Simulation summary

| Crystal | Symmetry | System | Functional | Remark | Result |
|---|---|---|---|---|---|
| orthorhombic Pt3Cs2Se4 | Fmmm | - | r²SCAN+rVV10 | - | bulk modulus 28 GPa |
| HgBS | P-3m1 | - | r²SCAN+rVV10 | - | spin polarisation of the current, negative for the minority spin 0.00 %; root-mean-square Fermi velocity 7.98 10⁵ m/s; resistivity times mean free path 40.9 10⁻¹⁶ Ω m²; resistivity times mean free path, along the best axis 27.5 10⁻¹⁶ Ω m²; plasma frequency along a 4.17 eV; plasma frequency along b 4.17 eV |
| orthorhombic GaY2SbO7 | Imma | - | r2SCAN | - | volume 12.0 Å³/atom |
| monoclinic AlGaAgNaO4 | Pc | - | r²SCAN+rVV10 | - | density 4.73 g/cm³; cohesive energy 4.91 eV/atom |
| (221) orthorhombic Cs2NO3Cl surface | Pnma | - | r²SCAN+rVV10 | perhaps lowered by a distortion | surface energy 0.25 J/m2 |
| tetragonal Pd5Ti4Sb5 | I-4 | - | r2SCAN | - | Fermi velocity 1.55 10⁵ m/s |
| (0001) trigonal Hf6O surface | P-31c | - | r2SCAN | - | work function 4.19 eV |
| (101) monoclinic SnPbGe2Te4 surface | Cm | - | r²SCAN+rVV10 | - | surface energy 0.38 J/m2 |
| Ba2TiO4 | Fmm2 | - | r2SCAN | - | hydrostatic piezoelectric coefficient 28.4 pC/N; least principal strain coefficient in a field along the polar axis -16.1 pC/N; largest piezoelectric shear coefficient 121.0 pC/N; largest coupling of a shear thickness vibration 43.5 % |
| Sc17Ti18N36 | I-4m2 | - | PBEsol | - | calculated band gap 0.00 eV |
| half-Heusler BiIrHf | F-43m | - | Meep, on r²SCAN | - | wire-grid extinction ratio at 365 nm 53.3 dB; wire-grid transmittance at 365 nm 56 % |
| tetragonal AlLiSi2As4 | I-4 | - | a fit to the RPA's screening (on r²SCAN's bands) | - | inverse range of the screening 1.19 Å⁻¹ |
| HoIr3B2 | P6/mmm | - | r2SCAN | - | plasma energy in r2SCAN 4.43 eV; resistivity at 300 K of a square wire 8 nm wide in r2SCAN 37.0 μΩ cm; phonon-limited resistivity at 77 K by Ziman's formula in r2SCAN 11.05 μΩ cm; Drude lifetime of the electrons at 300 K in r2SCAN 4.8 fs; rise of the phonon-limited resistivity with temperature at 300 K in r2SCAN 0.355 % per K; ratio of the highest to the lowest resistivity by direction 2.70 |
| MgSc5Ti13N20 | P1 | wavelength: 633, thickness: 10 | r²SCAN, for the best-conducting or the mean polarisation | above a zero of ε1 at 1.86 eV that is too damped to count | energy of the lowest plasmon for the best-conducting or the mean polarisation 12.44 eV |
| monoclinic TaNi2Gd3O9 | P2_1/c | - | r²SCAN+U | the magnetic order is undecided | net magnetic moment 0.00 μB/atom |
| rhombohedral silver niobium oxide | R3c | - | at 0 K, r²SCAN | - | largest clamped Pockels coefficient r 34.78 pm/V; clamped n³r in the best direction 498.7 pm/V; largest clamped n³r over the permittivity along the field 12.54 pm/V |
| monoclinic Au2SbAsTe2 | Cc | - | r²SCAN+rVV10 | - | volume 26.2 Å³/atom |
| cubic SnNiMn | F-43m | - | r2SCAN | - | bulk modulus 102 GPa |
| orthorhombic aluminium phosphide | Pbam | - | r2SCAN | - | reflectance at 58.4 nm by TDDFT 4.8 %; reflectance at 30.4 nm by TDDFT 0.15 %; depth of absorption at 58.4 nm by TDDFT 59.6 nm; depth of absorption at 30.4 nm by TDDFT 318.1 nm |
| layered TiLiO2 | - | - | r2SCAN | - | shear modulus 80 GPa; Young's modulus 200 GPa |
| tetragonal CrCs2H5 | P4/mmm | - | HSE06 | - | calculated band gap 3.55 eV |
| tetragonal BeNiMn2 | P4/nmm | ISPIN = 1 | r2SCAN | - | density 7.49 g/cm³; cohesive energy 3.60 eV/atom; states at Fermi level 0.964 per eV per atom |
| 3R-CuLaO2 | - | - | a thermal average over PBEsol's bands (fitted to HSE06's) | - | electrons' conductivity mass on HSE06's bands 0.726 mₑ |
| rhombohedral BiSiTe3 | R-3 | - | HSE06+D3 | with a line 98% as strong at 362 cm⁻¹ | frequency of the strongest infrared line in HSE06 86 cm⁻¹ |
| ScTi4N5 | I4/m | spin-orbit: if heavy | r²SCAN with the coupling to phonons | - | Sommerfeld coefficient γ in r2SCAN, with any correction for spin-orbit coupling 16.50 mJ/(mol K²) |
| ScPtSi | Pnma | - | isotropic Eliashberg theory in r²SCAN | - | superconducting temperature by isotropic Eliashberg theory 0.3 K |
| monoclinic Cd3Na2Si3O10 | C2/c | - | HSE06 with spin-orbit coupling where it matters | - | mean electron effective mass 0.43 m_e |
| rhombohedral Ag3Rb11O5 | R3m | - | rev-vdW-DF2 | - | density 4.38 g/cm³; states at Fermi level 0.22 per eV per atom |
| tetragonal Ru4Nb2ScEr | P4/mmm | - | r2SCAN | - | volume 16.4 Å³/atom |
| NdNiGe3 | Cmmm | - | r2SCAN | - | density 7.48 g/cm³; energy above competing phases 3 meV/atom; states at Fermi level 0.26 per eV per atom |
| monoclinic Ti2O2Te | C2 | - | r²SCAN+U | - | density 5.71 g/cm³; energy above competing phases 192 meV/atom; states at Fermi level 0.21 per eV per atom |
| PbCu2WO6 | P1 | - | r²SCAN+U+rVV10 | - | share of the heat-carrying phonons' scattering that is by four-phonon collisions at 300 K by the Boltzmann equation in r2SCAN+U 17.6 %; free path beyond which half of the heat is carried at 300 K by the Boltzmann equation in r2SCAN+U 6.2 nm |